First-principles data

We ran HSE on SrCdSSe (R3m) and found that its conduction-band effective mass is 0.18 mₑ.

We ran GGA-PBEsol on Fe2Pt (P-3m1) (at 20 GPa) and found that its ΔV/V is -7.552 %.

When C4H8N2O2Se (P-1) (-0.5% biaxial strain in the (010) plane) is calculated with r2SCAN+D3(BJ), the V/N is 10 Å³ per atom.

When SrPbBi4O8 (Cm) is calculated with rev-vdW-DF2, the ΔE_f is -1.6 eV atom⁻¹.

When Ir2Ge3 (C2/c) is calculated with LDA (remark: doubtful: it includes the strain energy of another functional's geometry), the ΔE_f is -0.3 eV atom⁻¹.

We ran r²SCAN on CoPtCu3Al3 (P4mm) and found that its elastic stiffness coefficient c13 is 149.8 GPa, its elastic stiffness coefficient c33 is 204.0 GPa, its elastic stiffness coefficient c44 is 122.7 GPa, its largest single-site spin moment (m_max) is 0.864 μB and its ν_H is 0.327.

When CaAg6Ge2 (P4/mmm) (+2% biaxial strain in the (001) plane, other dimensions held) is calculated with r²SCAN, the calculated band-gap energy is 0.0 eV.

We ran r²SCAN on BaPtIrGe2 (I-4m2) and found that its V/N is 22 Å³ per atom.

We ran r²SCAN on NbNi3 (Pmmn) (+1.5% shear strain between [010] and [100]) and found that its mean nearest-neighbor separation is 2.503 angstrom, its shortest Ni–neighbor distance in the first coordination shell is 2.492 angstrom and its distance from nickel to the furthest atom in its first coordination sphere is 2.688 angstrom.

We ran r2SCAN+D3(BJ) on V2Pt3S4Se6 (P3m1) and found that its total magnetic moment per atom is 0.2 μB/atom.

When K3SiH7 (P4/mbm) is calculated with r²SCAN (remark: doubtful), the conduction-band effective mass is 1.08 mₑ.

When BiRhF6 (R-3) is calculated with GGA-PBEsol, the ΔE_f is -2.0 eV atom⁻¹.

We ran GGA-PBEsol on Sc2TeN (P4/mmm) (remark: without LO-TO splitting) and found that its maximum zone-center phonon frequency (no LO-TO splitting) is 398 cm-1.

When Y6C2N (C2/m) is calculated with N12, the average DOS within approximately ±0.2 eV of the Fermi level is 0.848 states/eV per atom.

When Li2MgCdN2 (R3m) is calculated with GGA-PBEsol, the ΔE_f is -0.4 eV atom⁻¹.

When epsilon-titanium monoxide is calculated with LAK, the average DOS within approximately ±0.2 eV of the Fermi level is 0.088 states/eV per atom.